{"compound": "H diffusion along the coincidence interface of W(001) with TiN(001)", "system": "matched at 8:9 surface cells, rotated by 45°, TiN strained by -0.2% and -0.2%", "method": "PBEsol", "remark": "the same calculation in r2SCAN missed its lab check; an idealized interface", "segregation energy relative to the most stable site in bulk W (negative = favourable) [eV]": -1.18}
{"compound": "Cl at the Σ9 (221)[1-10] symmetric tilt grain boundary in bcc W", "system": "1.11 solute atoms per nm²", "method": "RPBE", "remark": "the same calculation in r2SCAN missed its lab check", "minimum segregation energy over all sites, relative to the most stable bulk W site (negative if bound) [eV]": -3.08}